Calculated properties

When a sheet of SnGeSb4Te8 (-1.6% uniaxial strain in its plane, at right angles to a shortest lattice vector) is calculated with PBE, the in-plane lateral strain is 0.428 %.
When rhombohedral GdAgS2 (R3m) (-2.4% biaxial strain in the (0001) plane) is calculated with PBE, the net spin moment is 1.8 μ_B/atom.
We ran LDA on CsCl-type cobalt monoaluminide and found that its average DOS within approximately ±0.2 eV of the Fermi level is 0.403 states/eV per atom and its Fermi velocity averaged over the Fermi surface is 3.402 10⁵ m/s.
When tetragonal Pb2TiNbO6 (P4/mmm) (-2.25% biaxial strain in the (001) plane) is calculated with MACE-MPA-0 (machine-learned potential), the mean atomic volume is 13 Å3/atom.